## hexagonal NbB2 (P6/mmm), vanadium diffusion by exchange with a vacancy, replacing niobium, with a niobium-site vacancy as its partner
r2SCAN meta-GGA results
QTAIM charge of V in the ground-state configuration: 1.28 e
V magnetic moment in the lowest-energy configuration: 1.18 μB
relaxation volume in the lowest-energy state: -7.5 Å³
shortest V-B distance in the lowest-energy state: 2.41 Å
shortest V-Nb distance in the lowest-energy state: 3.10 Å